Computed values

| Formula | Space group | System | Method | Remark | Result |
|---|---|---|---|---|---|
| YHf2Zr3N6 (100) | C2/m | 20.6 Å film | HISS | - | E_vac − EF 1.98 eV |
| Y2GaTe (001) | Cmcm | 8.2 Å film | r2SCAN+SOC | doubtful: it includes the strain energy of another functional's geometry | specific surface energy 1.09 J/m² |
| Ni2Cu3Al2In3 | Cm | - | HSE | doubtful: it includes the strain energy of another functional's geometry | alloy formation enthalpy from the Cm parent compounds Ni2Cu3Al5 and Ni2Cu3In5 25.20 meV/atom |
| Sc2CS (11-20) | P63/mmc | 5.1 Å film | N12 | - | VBM depth below vacuum 3.69 eV |
| DyAgTe2 | P-421m | - | GGA-PBEsol | - | spin polarization near the Fermi level -90.01 %; maximum site-projected spin moment 4.715 μB |
| wurtzite magnesium telluride | P63mc | P substitutional on Mg, 1 in 24 | r²SCAN | - | unit-cell parameter a 4.571 Å; cell parameter along the c axis 7.491 Å; average of the 4 shortest interatomic distances from the doping site 2.868 Å; ΔV/V (per-atom volumes) 0.220 % |
| Y2CoAl4Ge2 (101) | I4/mmm | 8.0 Å film | vdW-DF-C09 | doubtful: it includes the strain energy of another functional's geometry | specific surface energy 1.79 J/m² |
| BaAgCrTe3 | P21/m | - | PBEsol+DMFT | - | largest long-lived d-shell local moment in the paramagnetic state 3.496 μB; largest instantaneous d-shell moment m_inst 3.680 μB |
| HgP2 | Pna21 | (100) surface, 9.8 Å film | HISS | doubtful: it includes the strain energy of another functional's geometry | specific surface energy 0.40 J/m² |
| CoNi2Cu5 (11-20) | R3m | 3.7 Å film | GGA-PBEsol | - | spin polarization near the Fermi level -68.18 %; maximum site-projected spin moment 1.926 μB |
| CrCo4 | C2/m | neutral Cr-on-Co antisite, 30-atom cell, Co-rich | r²SCAN | doubtful: the cells may be in different spin or electronic states, so their differences needn't come from the stated change | formation enthalpy -0.07 eV |
| La2Zn4GaAl3 | P-4m2 | neutral La vacancy, 30-atom cell, from the pure elements | GGA-PBEsol | - | formation enthalpy 4.44 eV |
| YGeBi (001) | Cmcm | 8.3 Å film | vdW-DF-cx | doubtful: it includes the strain energy of another functional's geometry | specific surface energy 0.91 J/m² |
| Pb8S7Se | Cmmm | - | PBE0 | - | computed largest Eg near the Fermi energy 1.265 eV; computed E_gap (HOMO-LUMO) 1.265 eV |
| Cr2NbMoN4 | P3m1 | - | HSE | doubtful: it includes the strain energy of another functional's geometry | formation energy per atom -0.30 eV per atom |
| Sc2AlN | P63/mmc | - | r²SCAN | - | unit-cell parameter a 3.206 Å; cell parameter along the c axis 14.49 Å |